r²SCAN with HSE06 band edges gives O vacancy in Sr7Hf(BO3)6 [R-3] (site 18f at 0.01 0.74 0.8) a zero-phonon line (ZPL) for electron capture at q = +2 of 3.16 eV, a d_FC (electron capture, initial charge state +2) of 2.23 eV, a luminescence band maximum for radiative capture of an electron by the defect with charge +2 of 0.92 eV and a luminescence band width at 300 K for capture of an electron by the defect with charge +2 of 0.87 eV.

r²SCAN+rVV10 with HSE06 band edges predicts that an interstitial copper atom in BiI₃ [P3̄1m, trigonal] has a zero-phonon line (ZPL) for electron capture at q = +2 of 2.31 eV, a d_FC (electron capture, initial charge state +2) of 0.37 eV, a mean phonon energy E_ph for capture of an electron by the +2 charge state of 12 meV, a Huang–Rhys factor (lower bound) for electron capture in the +2 charge state of 31.2, a classical barrier for nonradiative electron capture in the +2 charge state of 2.53 eV and a luminescence band maximum for radiative capture of an electron by the defect with charge +2 of 1.94 eV.